{"compound": "Ga2AgNaTe4", "space_group": "I-4, tetragonal", "method": "LDA", "remark": "doubtful: it includes the strain energy of another functional's geometry", "energy of mixing from AgGaTe2 and NaGaTe2 in the I-42d structure [meV/atom]": 26.48}